Au$_{8}$WSSe$_{6}$ in P3m1
functional: r²SCAN
remark: doubtful: it includes the strain energy of another functional's geometry
heat of formation: 0.33 eV per atom

Fe$_{2}$MoO$_{6}$ in P4$_{2}$/mnm
functional: PBE+U
mean atomic volume: 11.0 Å³/atom

Sn3Si in P3m1, -2% biaxial strain in the (0001) plane
functional: SevenNet-0 (machine-learned potential)
E$_{strained}$ − E$_{unstrained}$: 4.875 meV/atom
avg. in-plane stress (+ = tension): -1.219 GPa

ordered Zr$_{0.5}$Ti$_{0.5}$O$_{2}$ in P-4m2
functional: GGA-PBE
mean atomic volume: 10.8 Å³/atom

PbCdO2 in Pmma
functional: PBE+D3
remark: doubtful: it includes the strain energy of another functional's geometry
heat of formation: -0.97 eV per atom

YInN2 in P4/nmm
functional: HSE03
calculated E$_{g}$^dir: 1.641 eV

ordered Sn$_{0.25}$Si$_{0.75}$ in R3m
functional: HSE06@PBE
remark: doubtful: the step to a band edge, which was taken from another method's bands, may not hold here
calculated energy band gap: 0.65 eV

In$_{5}$AlP$_{6}$ in P-4m2
functional: GFN1-xTB (tight binding)
remark: without LO-TO splitting
highest optical phonon frequency at Γ: 366 cm-1

alpha-germanium monosulfide, -1.2% biaxial strain in the (100) plane
functional: rev-vdW-DF2
maximum first-shell bond length around germanium: 2.464 Å
perpendicular strain ε$_{⊥}$ along the (100) normal: 0.426 %

CoIr$_{2}$Si$_{6}$ in I4/mmm
functional: PET-OMat-S (machine-learned potential)
bulk modulus B: 163 GPa

Cu$_{2}$Sb$_{2}$Se$_{5}$, free-standing 2D crystal, +2% biaxial strain in its plane
functional: WC
density of states N(E) averaged over approximately E$_{F}$ ± 0.2 eV: 0.676 states/eV per atom

ZnSbCoO4 in P4322
functional: PBE+U
largest single-site spin moment (m$_{max}$): 2.660 μ_B

ErTaC2 in R-3m
functional: SevenNet-0 (machine-learned potential)
mean atomic volume: 13.1 Å³/atom

SnMoSe$_{4}$ in P2/m
functional: HSE
calculated energy band gap: 0.00 eV

Sr$_{2}$TiSnO$_{6}$ in I4/m, on the lattice of Sr2HfSnO6
functional: GGA-PBEsol
remark: doubtful
directionally averaged hole effective mass (harmonic mean): 1.705 mₑ

Mg$_{2}$Co$_{3}$Pt$_{3}$C$_{2}$ in P-4m2
functional: SCAN
DOS spin polarization near E$_{F}$: -27.23 %
largest single-site spin moment (m$_{max}$): 1.728 μ_B